compound; symmetry; case; measured; method; result
Bi2O6TiZn; I4mm; -; -; rev-vdW-DF2; "theoretical density 7.74 g/cm3; signed distance to the hull of all other phases (positive above) 51 meV per atom"
Rb2CaHf11N16; P-3m1; gap: HSE06, wavelength: 589, thickness: 500; -; r²SCAN with independent particles and HSE06's gap; "spread of the absorption onset energy E_onset between polarisations 0.04 eV; linear absorption coefficient at a wavelength of 589 nm 0.00 per μm; theoretical maximum solar cell efficiency for a film 500 nm thick 3.6 %; high-frequency dielectric constant ε_∞ in the independent-particle approximation 6.34"
C-doped Ga32In4N36; -; -; -; VASP (PBE+U); "defect level above the VBM 0.7991 eV; common logarithm of the hole capture coefficient C_h -5.92 cm³/s; DLTS peak temperature T_m 345 K; PL emission energy 1.61 eV"
F6Hg4O; P6_3mc; -; -; r²SCAN; theoretical E_g^dir 0.66 eV
4H-SiC co-doped with Al (10^19.5 cm⁻³) and N (10^19 cm⁻³) and grown at 1400 °C with an anion share of 0.7; -; -; -; VASP (PBEsol); "common logarithm of the number of holes per cubic centimeter 18.45; acceptor energy level 0.160 eV; log10 of the compensating charge density in cm⁻³ 18.52; log₁₀ of the solute saturation concentration in cm⁻³ 19.85; chemical-potential supersaturation -0.211 eV"
Ca-doped Al6Ga30N36; -; -; -; VASP (PBE+U); "defect level above the VBM 0.7997 eV; common logarithm of the hole capture coefficient C_h -5.93 cm³/s; PL emission energy 2.32 eV; radiative capture coefficient for electrons 0.165 10⁻¹³ cm³/s"
AsITe; P3m1; -; -; r²SCAN+rVV10; V/N 32.0 A^3/atom
O4PbS; I4_1/a; -; O4PbS (BaSO4 type, Pnma): formation enthalpy = -219.9 kcal/mol (298 K); PBEsol; formation energy from the elements -1.49 eV per atom